Zn3S2Te(10-10) surface [P6_3mc], 6.8 Å film | HSE06 | ionization energy 5.21 eV